Simulation summary

| formula | space group | system | method | remark | VBM depth below vacuum [eV] | experiment |
|---|---|---|---|---|---|---|
| rock-salt CsI | - | (001) face, 15.3 Å thick | HSE06 | - | 6.16 | CsI (Pm-3m): ionisation energy = 6.45 eV (photoelectric threshold) |
| h-MgO | P63/mmc | (10-10) surface, 15.2 Å film | PBE | - | 5.23 | MgO (Fm-3m): ionisation energy = 6.7 eV (MIES) |
| baddeleyite-type TiO2 | P21/c | (100) surface, 4.7 Å film | PBEsol | - | 7.65 | TiO2 (phase not stated): ionisation energy = 7.3 eV |
| WSSe | R3m | sheet, 3 layers | RPBE | doubtful | 3.63 | - |
| CdPbO2 | P21/m | (010) face, 4.0 Å thick | HSE06@PBE | - | 5.97 | - |
| ordered Sn0.75Ge0.25S0.25Se1.75 | Pm | atomically thin sheet, 2L | MS2 | doubtful | 6.09 | - |
| ThOS | P4/nmm | (100) face, 9.8 Å thick | PBEsol | - | 4.76 | - |
| HfGeN2O | Cc | (010) face, 12.5 Å thick | PBE | - | 4.55 | - |
| α-cristobalite SiO2 | P41212 | (001) face, 8.9 Å thick | PBE | - | 8.11 | SiO2 (amorphous): ionisation energy = 9.4 eV |
| Bi4Sb2S9 | - | sheet | HSEsol | - | 6.40 | - |
| SnPtS2Se2 | Pm | atomically thin sheet, 2L | HSE06@PBE | doubtful | 5.80 | - |
| Mg4ZnO5 | Immm | (010) surface, 8.4 Å film | PBEsol | - | 4.97 | - |